Computed values

Hf₂ZrTaSe₈ (Pm, no. 6), two-dimensional structure, 2 layers by vdW-DF-cx → WF 5.12 eV
(112̄0) CaY₂Te₃ surface (P3̄m1, no. 164), 6.5 Å film by PBEsol → WF 2.98 eV
(010) CrRh₂ surface (Cmcm, no. 63), 13.7 Å film by PBEsol → WF 5.09 eV
IrAu2Zn5 (I4/mmm), (100) surface, 4.0 Å film by r²SCAN+SOC (remark: doubtful: the cells may differ in a second way, such as a distortion that only some of them made, so their differences needn't come from the stated change) → WF 4.38 eV
(110) Zr₄CN surface (I4₁md, no. 109), 10.8 Å film by PBEsol → WF 3.11 eV
(101) Rh₅Ni₄ surface (I4/mmm, no. 139), 13.2 Å film by HSE06 → WF 4.43 eV
pilsenite (Bi₄Te₃), (112̄0) face, 6.7 Å film by PBEsol → WF 4.35 eV
Mn4Al3, (001) film, about 10 Å thick ({100} on the underlying cubic axes) by HISS → WF 2.99 eV
(100) BaZnIn₃ surface (I4mm, no. 107), 9.4 Å film by r²SCAN+rVV10 → WF 3.66 eV
(100) LaNiRuGe₂ surface (I4̄m2, no. 119), 12.2 Å film by optB88-vdW → WF 3.59 eV
(001) HfCoGe surface (Pnma, no. 62), 14.2 Å film by LDA → WF 4.01 eV
(001) Au₅In₂ surface (C2/c, no. 15), 3.8 Å film by AM05 → WF 3.67 eV
Sc2SnN (P63/mmc), (11-20) surface, 8.2 Å film by MS-B86bl → WF 3.05 eV
(100) ScRuNiSi₂ surface (I4̄m2, no. 119), 7.7 Å film by HSE06 → WF 4.50 eV
(001) Zr₃Ga₃Al surface (C2/m, no. 12), 12.6 Å film by r²SCAN+D3(BJ)-ATM → WF 3.87 eV
(100) WPtNi₂ surface (I4̄m2, no. 119), 7.3 Å film by HSE06 → WF 5.18 eV
TaPd2 (Immm), (100) surface, 7.1 Å film by mBEEF → WF 4.44 eV
(110) NbPd₂ surface (I4/mmm, no. 139), 9.4 Å film by HSEsol → WF 4.82 eV
(010) La₂AlSi surface (Amm2, no. 38), 6.7 Å film by r²SCAN+SOC → WF 3.22 eV
WTiO4 (I41md), (110) surface, 4.7 Å film by HSE06 → WF 5.01 eV
MgPt3O8 (R-3m), sheet, 2 layers by r²SCAN+D3(BJ) → WF 7.60 eV
(110) RuIr₂Co surface (P4/mmm, no. 123), 5.7 Å film by r²SCAN (remark: doubtful) → WF 5.10 eV
(010) Mg₂Rh₃In surface (Cmmm, no. 65), 13.2 Å film by LDA → WF 4.59 eV
(001) CaGa₂Sn surface (Pnma, no. 62), 11.3 Å film by HSE06 → WF 4.15 eV